Within binary-encounter-Bethe (BEB) theory on G0W0 levels//ωB97X-D3(BJ), gaseous WF5(OiPr) (name: pentafluoro(isopropoxo)tungsten) (remark: not checked against measurements) is found to have a total electron-impact ionization cross section at 15 eV of 0.445 Å², a total electron-impact ionization cross section at 20 eV of 3.66 Å², a total electron-impact ionization cross section at 30 eV of 9.80 Å², a total electron-impact ionization cross section at 50 eV of 16.0 Å², a total electron-impact ionization cross section at 70 eV of 18.3 Å² and a total electron-impact ionization cross section at 100 eV of 19.1 Å².